Computed values

LDA gives the neutral sulfur vacancy (V_S) (site 6 of 7) in W3NbS7Se (Cm, No. 8) (24-atom supercell) a density of states within about 0.4 eV of the Fermi level of 0.191 states/eV per atom.
r2SCAN predicts that hafnium substituting for zirconium (Hf_Zr) (next to 12 Zr) in Zr3Mg (P4/mmm, No. 123) (1 out of 27) has a density of states within about 0.4 eV of the Fermi level of 0.915 states/eV per atom.
PBEsol predicts that a neutral palladium self-interstitial (Pd_i) in PdTe (R3m, No. 160) (30-atom supercell) has a density of states within about 0.4 eV of the Fermi level of 0.453 states/eV per atom.
HISS predicts that Nb4AlC3 (P63/mmc) has a density of states within about 0.4 eV of the Fermi level of 0.247 states/eV per atom.
PBEsol gives a neutral La vacancy in LaPtBi (P63mc) (54-atom cell) a density of states within about 0.4 eV of the Fermi level of 0.289 states/eV per atom.
r2SCAN predicts that hafnium substituting for titanium (Hf_Ti) in γ-AlTi (P4/mmm, No. 123) (1 out of 16) has a density of states within about 0.4 eV of the Fermi level of 0.814 states/eV per atom.
r²SCAN-L predicts that Al8Ti15NaN8 (P3m1, No. 156) has a density of states within about 0.4 eV of the Fermi level of 0.440 states/eV per atom.
HSE06 predicts that Al3AgTi2 (C2/m, No. 12) has a density of states within about 0.4 eV of the Fermi level of 0.324 states/eV per atom.
PBEsol gives ruthenium substituting for iridium (Ru_Ir) in In9Ir2Ba (P6/mmm, No. 191) (1 out of 4) a density of states within about 0.4 eV of the Fermi level of 0.247 states/eV per atom.
LDA gives a neutral Ca interstitial in CaFeB (P4/nmm) (24-atom cell) a density of states within about 0.4 eV of the Fermi level of 0.832 states/eV per atom, a spin polarisation near the Fermi level of -23.02 %, a net spin moment of the cell of 4.68 μB and a largest spin moment on one atom of 0.645 μB.
MS-PBEl predicts that neutral interstitial oxygen (O_i) in Cr5V3 (P4/mmm, No. 123) (32-atom supercell) has a density of states within about 0.4 eV of the Fermi level of 0.630 states/eV per atom.
r²SCAN+rVV10 predicts that Co3Ni2O8 (C2/m) has a density of states within about 0.4 eV of the Fermi level of 0.423 states/eV per atom, a spin polarisation near the Fermi level of 14.09 % and a largest spin moment on one atom of 1.435 μB.
MVS gives ZnCa3 (Cmcm, No. 63) a density of states within about 0.4 eV of the Fermi level of 0.850 states/eV per atom.
PBEsol predicts that Sn substituting for In in Sc3In (Pm-3m) (1 in 8) has a density of states within about 0.4 eV of the Fermi level of 1.435 states/eV per atom.
HSEsol predicts that Ti5Mo3 (Pmm2) has a density of states within about 0.4 eV of the Fermi level of 0.934 states/eV per atom.
r2SCAN predicts that rhenium substituting for gold (Re_Au) in auricupride (Cu3Au) (1 out of 8) has a density of states within about 0.4 eV of the Fermi level of 0.349 states/eV per atom.
r2SCAN gives copper substituting for cobalt (Cu_Co) in Pt4Co (I4/mmm, No. 139) (1 out of 5) a density of states within about 0.4 eV of the Fermi level of 1.067 states/eV per atom, a spin polarisation near the Fermi level of -20.97 %, a net spin moment of the cell of 14.08 μB and a largest spin moment on one atom of 2.249 μB.
r2SCAN gives antimony substituting for arsenic (Sb_As) in ZnCa2NAs (P4/mmm, No. 123) (1 out of 6) a density of states within about 0.4 eV of the Fermi level of 0.095 states/eV per atom.
PBEsol predicts that Al2ZnLaSi (I4mm, No. 107) has a density of states within about 0.4 eV of the Fermi level of 0.455 states/eV per atom.
r²SCAN+rVV10 predicts that Sn2ReMoS8 (P-6m2, No. 187) has a density of states within about 0.4 eV of the Fermi level of 0.221 states/eV per atom.
HSE06 predicts that chromium substituting for zirconium (Cr_Zr) (8-fold site) in Mn5Si3-type Zr5Si3 (P63/mcm, No. 193) (5% Cr substitution) has a density of states within about 0.4 eV of the Fermi level of 0.418 states/eV per atom.
BLYP gives Al2Au8Y (C2/m, No. 12) a density of states within about 0.4 eV of the Fermi level of 0.286 states/eV per atom.
PBEsol predicts that titanium substituting for vanadium (Ti_V) (site 1 of 2) in V2NbTa2N5 (P3m1, No. 156) (1 out of 8) has a density of states within about 0.4 eV of the Fermi level of 0.258 states/eV per atom.
HSE06 gives AgFe11Ge4 (P-43m, No. 215) a density of states within about 0.4 eV of the Fermi level of 0.324 states/eV per atom, a spin polarisation near the Fermi level of -35.12 % and a largest spin moment on one atom of 2.992 μB.